Computed values

r²SCAN run on AlC2CuMn4 (space group P-6m2) finished: absolute value of eQV_zz/h at the aluminum nucleus = 9.06 MHz, highest ν_NQR(Al) = 2.72 MHz, main component V_zz of the EFG tensor at C = 0.36 ×10²¹ V/m², electric field gradient asymmetry η at the carbon nucleus = 0.00
r²SCAN run on cesium fluorosulfate (CsSO3F) (space group P21/c) finished: absolute value of eQV_zz/h at the sulfur nucleus = 17.2 MHz, highest ν_NQR(S) = 8.59 MHz, main component V_zz of the EFG tensor at F = 23.0 ×10²¹ V/m², electric field gradient asymmetry η at the fluorine nucleus = 0.00
r²SCAN run on KLiMoO4·H2O (space group Pbca) finished: absolute value of eQV_zz/h at the lithium nucleus = 0.050 MHz, highest ν_NQR(Li) = 0.026 MHz, main component V_zz of the EFG tensor at Mo = -1.78 ×10²¹ V/m², electric field gradient asymmetry η at the molybdenum nucleus = 0.87, absolute value of eQV_zz/h at the molybdenum nucleus = 0.949 MHz, highest ν_NQR(Mo) = 0.256 MHz
r2SCAN+U run on Ba2Co(AsO4)2 (space group P-1) finished: absolute value of eQV_zz/h at the cobalt nucleus = 98.9 MHz, highest ν_NQR(Co) = 20.4 MHz, main component V_zz of the EFG tensor at As = -3.90 ×10²¹ V/m², electric field gradient asymmetry η at the arsenic nucleus = 0.83, absolute value of eQV_zz/h at the arsenic nucleus = 29.3 MHz, highest ν_NQR(As) = 16.3 MHz
r²SCAN run on Al3Cu2Hf3Ni (space group P-62m) finished: absolute value of eQV_zz/h at the nickel nucleus = 13.2 MHz, highest ν_NQR(Ni) = 6.59 MHz, main component V_zz of the EFG tensor at Cu = -4.12 ×10²¹ V/m², electric field gradient asymmetry η at the copper nucleus = 0.00, absolute value of eQV_zz/h at the copper nucleus = 21.9 MHz, highest ν_NQR(Cu) = 11.0 MHz
r²SCAN run on CSnTi2Zr (space group P4/mmm) finished: absolute value of eQV_zz/h at the titanium nucleus = 71.0 MHz, highest ν_NQR(Ti) = 15.0 MHz, main component V_zz of the EFG tensor at Sn = 7.13 ×10²¹ V/m², electric field gradient asymmetry η at the tin nucleus = 0.11, main component V_zz of the EFG tensor at C = 0.67 ×10²¹ V/m², electric field gradient asymmetry η at the carbon nucleus = 0.02
r2SCAN+U run on Cl6MgPuRb (space group P-31c) finished: absolute value of eQV_zz/h at the magnesium nucleus = 0.429 MHz, highest ν_NQR(Mg) = 0.124 MHz, main component V_zz of the EFG tensor at Cl = -4.55 ×10²¹ V/m², electric field gradient asymmetry η at the chlorine nucleus = 0.38, absolute value of eQV_zz/h at the chlorine nucleus = 9.00 MHz, highest ν_NQR(Cl) = 4.61 MHz
r²SCAN run on BaCa2Ga2 (space group I4/mmm) finished: absolute value of eQV_zz/h at the calcium nucleus = 0.203 MHz, highest ν_NQR(Ca) = 0.044 MHz, main component V_zz of the EFG tensor at Ga = -2.53 ×10²¹ V/m², electric field gradient asymmetry η at the gallium nucleus = 0.00, absolute value of eQV_zz/h at the gallium nucleus = 10.5 MHz, highest ν_NQR(Ga) = 5.23 MHz
r²SCAN run on AsCuO4Tl2 (space group P21) finished: absolute value of eQV_zz/h at the arsenic nucleus = 36.6 MHz, highest ν_NQR(As) = 19.4 MHz
r2SCAN+rVV10 run on Sc2InTe4 (space group Cmcm) finished: absolute value of eQV_zz/h at the indium nucleus = 238 MHz, highest ν_NQR(In) = 39.5 MHz
r²SCAN run on Ba2Pd6GeTe (space group C2/m) finished: absolute value of eQV_zz/h at the germanium nucleus = 48.1 MHz, highest ν_NQR(Ge) = 7.67 MHz, main component V_zz of the EFG tensor at Te = 17.9 ×10²¹ V/m², electric field gradient asymmetry η at the tellurium nucleus = 0.95
r²SCAN run on PdPtRuTa (space group Pmmm) finished: absolute value of eQV_zz/h at the ruthenium nucleus = 50.7 MHz, highest ν_NQR(Ru) = 14.5 MHz, main component V_zz of the EFG tensor at Pd = -3.28 ×10²¹ V/m², electric field gradient asymmetry η at the palladium nucleus = 0.29, absolute value of eQV_zz/h at the palladium nucleus = 52.3 MHz, highest ν_NQR(Pd) = 15.4 MHz
r²SCAN run on AlCTi2V (space group P4/mmm) finished: absolute value of eQV_zz/h at the vanadium nucleus = 16.6 MHz, highest ν_NQR(V) = 3.55 MHz, main component V_zz of the EFG tensor at Al = -0.13 ×10²¹ V/m², electric field gradient asymmetry η at the aluminum nucleus = 0.00, absolute value of eQV_zz/h at the aluminum nucleus = 0.456 MHz, highest ν_NQR(Al) = 0.137 MHz
r²SCAN run on CoCrNi6 (space group Amm2) finished: absolute value of eQV_zz/h at the cobalt nucleus = 31.1 MHz, highest ν_NQR(Co) = 6.66 MHz
r²SCAN run on MnCoRh6 (space group P4/mmm) finished: absolute value of eQV_zz/h at the cobalt nucleus = 9.68 MHz, highest ν_NQR(Co) = 2.07 MHz
r2SCAN+rVV10 run on BaInOSr2 (space group P4/mmm) finished: absolute value of eQV_zz/h at the strontium nucleus = 69.6 MHz, highest ν_NQR(Sr) = 11.6 MHz, main component V_zz of the EFG tensor at In = -6.81 ×10²¹ V/m², electric field gradient asymmetry η at the indium nucleus = 0.97, absolute value of eQV_zz/h at the indium nucleus = 127 MHz, highest ν_NQR(In) = 19.5 MHz
r²SCAN run on B2Na2O10TeYb2 (space group P21/c) finished: absolute value of eQV_zz/h at the boron nucleus = 2.63 MHz, highest ν_NQR(B) = 1.35 MHz, main component V_zz of the EFG tensor at Te = 15.6 ×10²¹ V/m², electric field gradient asymmetry η at the tellurium nucleus = 0.32
r²SCAN run on Al3GaIrSr (space group Pmma) finished: absolute value of eQV_zz/h at the gallium nucleus = 5.03 MHz, highest ν_NQR(Ga) = 2.65 MHz
r²SCAN run on SrInGe (space group P63/mmc) finished: absolute value of eQV_zz/h at the germanium nucleus = 12.8 MHz, highest ν_NQR(Ge) = 2.14 MHz
r2SCAN+U run on CuF8MnNa2 (space group Cmmm) finished: absolute value of eQV_zz/h at the copper nucleus = 87.6 MHz, highest ν_NQR(Cu) = 45.4 MHz, main component V_zz of the EFG tensor at Mn = -2.49 ×10²¹ V/m², electric field gradient asymmetry η at the manganese nucleus = 0.46, absolute value of eQV_zz/h at the manganese nucleus = 19.8 MHz, highest ν_NQR(Mn) = 5.74 MHz
r²SCAN run on CaIrGaAl (space group Cmc21) finished: absolute value of eQV_zz/h at the gallium nucleus = 38.1 MHz, highest ν_NQR(Ga) = 19.1 MHz, main component V_zz of the EFG tensor at Al = 3.76 ×10²¹ V/m², electric field gradient asymmetry η at the aluminum nucleus = 0.03, absolute value of eQV_zz/h at the aluminum nucleus = 13.3 MHz, highest ν_NQR(Al) = 4.00 MHz
r²SCAN run on Na2GaAlO4 (space group I-4) finished: absolute value of eQV_zz/h at the aluminum nucleus = 2.96 MHz, highest ν_NQR(Al) = 0.889 MHz, main component V_zz of the EFG tensor at O = 5.51 ×10²¹ V/m², electric field gradient asymmetry η at the oxygen nucleus = 0.22, absolute value of eQV_zz/h at the oxygen nucleus = 3.41 MHz, highest ν_NQR(O) = 1.01 MHz
r²SCAN run on K3NaO8Tc2 (space group C2/m) finished: absolute value of eQV_zz/h at the technetium nucleus = 41.8 MHz, highest ν_NQR(Tc) = 6.93 MHz
r2SCAN+rVV10 run on Br3PbTl (space group R3c) finished: absolute value of eQV_zz/h at the bromine nucleus = 111 MHz, highest ν_NQR(Br) = 55.5 MHz
r2SCAN+U run on GaMgMn2O6 (space group P1) finished: absolute value of eQV_zz/h at the gallium nucleus = 17.8 MHz, highest ν_NQR(Ga) = 9.08 MHz
r²SCAN run on magnesium arsenide (Mg3As2) (space group R-3c) finished: absolute value of eQV_zz/h at the arsenic nucleus = 7.62 MHz, highest ν_NQR(As) = 3.81 MHz
r2SCAN+rVV10 run on Cl2NpRb2S2 (space group I4/mmm) finished: absolute value of eQV_zz/h at the sulfur nucleus = 3.05 MHz, highest ν_NQR(S) = 1.52 MHz, main component V_zz of the EFG tensor at Cl = 2.48 ×10²¹ V/m², electric field gradient asymmetry η at the chlorine nucleus = 0.22, absolute value of eQV_zz/h at the chlorine nucleus = 4.90 MHz, highest ν_NQR(Cl) = 2.47 MHz
r²SCAN run on Ca2Pt2Sb (space group C2/c) finished: absolute value of eQV_zz/h at the antimony nucleus = 133 MHz, highest ν_NQR(Sb) = 36.8 MHz
r²SCAN run on HfTiAu2 (space group P4mm) finished: absolute value of eQV_zz/h at the titanium nucleus = 12.5 MHz, highest ν_NQR(Ti) = 2.68 MHz
r²SCAN run on Au4MgZn2 (space group I4/mmm) finished: absolute value of eQV_zz/h at the zinc nucleus = 2.33 MHz, highest ν_NQR(Zn) = 0.683 MHz
r2SCAN+rVV10 run on C10H18Cl2N2O4Zn (space group C2/c) finished: absolute value of eQV_zz/h at the zinc nucleus = 3.40 MHz, highest ν_NQR(Zn) = 0.955 MHz, main component V_zz of the EFG tensor at Cl = 10.7 ×10²¹ V/m², electric field gradient asymmetry η at the chlorine nucleus = 0.07, absolute value of eQV_zz/h at the chlorine nucleus = 21.2 MHz, highest ν_NQR(Cl) = 10.6 MHz
r²SCAN run on Ca2GePd6 (space group P-3m1) finished: absolute value of eQV_zz/h at the palladium nucleus = 136 MHz, highest ν_NQR(Pd) = 40.0 MHz, main component V_zz of the EFG tensor at Ge = -8.15 ×10²¹ V/m², electric field gradient asymmetry η at the germanium nucleus = 0.00, absolute value of eQV_zz/h at the germanium nucleus = 38.6 MHz, highest ν_NQR(Ge) = 6.44 MHz